Calculated properties

compound & space group & theory & electron effective mass [mₑ] \\
\hline
AgZnVS2O2 & C2 & PBEsol+U & 1.27 \\